Computed values

With DFT-HSE06, we obtain for Y replacing Hf in HfO2 (No. 29) (charge 0, spin 1/2, about C1 symmetry, nucleus: Hf with 7 O at 2.05 to 2.20 Å, 3.18 Å from the atom with the most spin) (remark: a lower, rearranged state exists; the defect's images may have set the spin's place; the electron may be partly the host's own) a Voronoi atomic spin population ρ of -0.006 electrons and a d-orbital spin population in the atom's PAW sphere of -0.006 electrons.
With B2GP-PLYP-D3(BJ)//ωB97X-D3(BJ), we obtain for the gas-phase dissociative ionization e⁻ + AsMe2(NHtBu) → AsMe(NHtBu) + CH3⁺ + 2 e⁻ (remark: not checked against measurements) a reaction threshold energy from thermochemistry at 0 K of 12.30 eV.